Simulation summary

Calculations on an O atom (bonded to 2 In and 1 Zn at 1.85 to 2.09 Å) in non-crystalline InGaZnO4 (pristine, quenched model 7) with r2SCAN with semicore states (remark: such values missed their lab check; a learned potential made the glass) yield a ¹⁷O quadrupolar coupling constant C_Q of 3.61 MHz.